{"compound": "O substituting for N at the 180° domain wall on (10-10) in wurtzite AlN", "system": "zigzag IDB*, -2% biaxial strain perpendicular to c, q = +1, 92 Å² of wall per defect, moving wall constrained to stay flat", "method": "PBEsol on r2SCAN+rVV10 geometries", "remark": "not checked against measurements; uncorrected for its images' field, which can attract the wall", "barrier for the wall to step through the defect (easier direction) [eV]": 3.320, "barrier for the wall to step through the defect (harder direction) [eV]": 3.558, "highest overall climb for the wall to pass the defect (easier direction) [eV]": 3.711, "highest overall climb for the wall to pass the defect (harder direction) [eV]": 3.750}
{"compound": "Zn_Al in NiAl(110) (Al/Ni-terminated, site depth 4.2 Å)", "method": "r2SCAN+rVV10 on rescaled rev-vdW-DF2 geometries", "remark": "the same calculation in rev-vdW-DF2 missed its lab check on pure metals", "substitution energy (Zn taken from solid Zn, Al returned to solid Al) [eV]": 0.82}